Calculated properties

Calculations on tetragonal BaLaTi₂N₅ [P4/mmm, #123] with SevenNet-l3i5 (machine-learned potential) yield a shear modulus (Hill average) of 64.78 GPa, a Young's modulus (Hill average) of 170.2 GPa, an elastic constant C11 of 225.6 GPa, an elastic constant C12 of 125.1 GPa, an elastic constant C13 of 107.9 GPa and an elastic constant C33 of 238.6 GPa. Calculations on Pb4GeS5 [I4] with DFT-LDA yield a hole mass (harmonic mean over directions) of 0.282 m_e. With SOGGA, we obtain for orthorhombic FeCo₂B [Pnma, #62] a net magnetic moment of 1.12 μB/atom. With GGA-PBEsol, we obtain for tetragonal CoPt₅ [P4/mmm, #123] a volume of 14.3 Å³/atom.